DFT results

According to RPBE//rev-vdW-DF2, the reaction AlH3(N(CH3)3)* → AlH2(N(CH3)3)* + H* on Rh(111) precovered with 2.5 Me-amd per nm² (1.57 nm² cell, Me-amd: N,N'-dimethylacetamidinate) (remark: the clean surface's cell may differ in width) has an energy of the transition state less that on the clean surface, both relative to the gas of 1.89 eV.